At the rVV10 level, neutral Mo on the Se site (Mo_{Se}) (site 9 of 10) in rhombohedral tantalum molybdenum vanadium selenide (Ta3MoVSe10) in R3m, no. 160 (pure-element reservoirs, 45-atom supercell) shows a defect formation energy of 3.66 eV.
According to DFT-PBEsol, neutral Fe on the As site (Fe_{As}) in cubic iron arsenide (Fe3As) in Pm-3n, no. 223 (32-atom cell, Fe-rich growth conditions) has a defect formation energy of 0.57 eV.
At the DFT (r2SCAN) level, neutral Au on the Al site (Au_{Al}) in hexagonal MnAu2Al intermetallic in P6_3/mmc, no. 194 (pure-element reservoirs, 32-atom supercell) (remark: doubtful) shows a defect formation energy of 1.06 eV.
At the optB88-vdW level, a neutral Ge monovacancy (V_{Ge}) in rhombohedral Ge3 Pt1 Te4 Y8 in R-3m, no. 166 (pure-element reservoirs, 32-atom supercell) (remark: doubtful: it includes the strain energy of another functional's geometry) shows a defect formation energy of 2.73 eV.
According to DFT-PBEsol, a neutral C monovacancy (V_{C}) (next to 1 Nb, 4 Ta and 1 Ti) in tetragonal titanium tantalum niobium carbide (TiTa2NbC4) in P4/mmm, no. 123 (pure-element reservoirs, 32-atom supercell) has a defect formation energy of 0.85 eV.
According to PET-OMat-S (machine-learned potential), a neutral Rh vacancy (8-fold site) in Y3ZrRh4 in P4/mmm (32-atom cell, from the pure elements) has a defect formation energy of 1.73 eV.
At the DFT (r2SCAN) level, neutral Y on the In site (Y_{In}) in cubic YPdAuIn intermetallic in F-43m, no. 216 (pure-element reservoirs, 32-atom supercell) shows a defect formation energy of -0.28 eV.
At the PET-OMat-S (machine-learned potential) level, neutral Sc on the Hf site (Sc_{Hf}) in tetragonal Sc3HfZn4 intermetallic in P4/mmm, no. 123 (pure-element reservoirs, 32-atom supercell) shows a defect formation energy of -0.30 eV.
According to hybrid DFT (HSE06), neutral interstitial Al (Al_{i}) in TiNiSi-type YPdAl (pure-element reservoirs, 24-atom supercell) (remark: doubtful: it includes the strain energy of another functional's geometry) has a defect formation energy of 2.06 eV.
At the optB88-vdW level, a neutral Tl monovacancy (V_{Tl}) in tetragonal platinum thallium arsenide (Pt5TlAs) in P4/mmm, no. 123 (pure-element reservoirs, 28-atom supercell) (remark: doubtful: it includes the strain energy of another functional's geometry) shows a defect formation energy of 1.14 eV.
At the DFT-PBEsol level, a neutral Fe monovacancy (V_{Fe}) (site 1 of 6) in orthorhombic iron cobalt germanide (Fe14CoGe) in Cmmm, no. 65 (pure-element reservoirs, 32-atom supercell) shows a defect formation energy of 2.41 eV.
At the r²SCAN+D3(BJ) level, a neutral Ti vacancy in TiSi4C5 in I-4 (40-atom cell, from the pure elements) shows a defect formation energy of 7.07 eV.
According to hybrid DFT (HSE06), a neutral Rh monovacancy (V_{Rh}) in tetragonal BaRhAl6 intermetallic in P4/mmm, no. 123 (pure-element reservoirs, 32-atom supercell) (remark: doubtful: it includes the strain energy of another functional's geometry) has a defect formation energy of 3.61 eV.
According to DFT (r2SCAN), a neutral Ta monovacancy (V_{Ta}) (next to 8 Nb and 6 Ta) in tetragonal Ta5Nb4Pd intermetallic in P4/mmm, no. 123 (pure-element reservoirs, 40-atom supercell) has a defect formation energy of 3.18 eV.
According to DFT (r2SCAN), neutral interstitial N (N_{i}) in trigonal Zr3Co2In3 intermetallic in P31m, no. 157 (pure-element reservoirs, 24-atom supercell) has a defect formation energy of -1.85 eV.
According to DFT (r2SCAN), a neutral C-on-S antisite (site 2 of 2) in Y8CSe3S4 in R-3m (32-atom cell, from the pure elements) has a defect formation energy of 2.55 eV.